amorphous SiO2 with 4.1 OH per nm², reaction O-H* + O-Mg(EtCp)* → (O)2Mg* + EtCpH (later ligand exchange; following O-H* + Mg(EtCp)2 → O-Mg(EtCp)* + EtCpH; the grafted Mg is bonded to one O and one OH of the surface), 1.45 nm² cell | HSE06-D3(BJ)//r2SCAN+rVV10 with a ωB97M-V cluster correction (remark: r2SCAN+rVV10 missed its lab check on barriers; one patch of a glass that a learned potential made) | E_a (largest rise from a local minimum to a saddle point) 0.82 eV | reverse barrier from the adsorbed products 0.74 eV | overall ΔE‡ including the desorption step (greatest rise from any state to any that follows it) 2.14 eV